DFT results

ZnMnSr<sub>2</sub>O<sub>2</sub>S<sub>2</sub> [Cm, No. 8], substitutional Hg on the Zn site, 1 out of 4; SOGGA; cell spin magnetic moment 0.000 Bohr magnetons; max. atomic spin moment m<sub>s</sub> 4.074 Bohr magnetons
niobium molybdenum oxide (Nb<sub>2</sub>Mo<sub>2</sub>O<sub>11</sub>) [R-3m, No. 166], substitutional W on the Mo site, 1 out of 4; r2SCAN+D3(BJ) (remark: doubtful); substitutional energy -0.65 eV
Zn2TiO4 [Fd-3m]; DFT-HSE06; calculated widest DOS gap near the Fermi level E<sub>F</sub> 5.098 eV; calculated HOMO-LUMO energy gap ΔE<sub>HL</sub> 5.098 eV [experiment: optical gap 3.44 eV (cubic inverse spinel, direct Tauc plot, phase assigned within multiphase powder, diffuse reflectance Tauc plot)]
ZrIrAl<sub>2</sub> intermetallic [Cmcm, No. 63]; SevenNet-l3i5 (machine-learned potential); heat of formation -0.86 eV atom⁻¹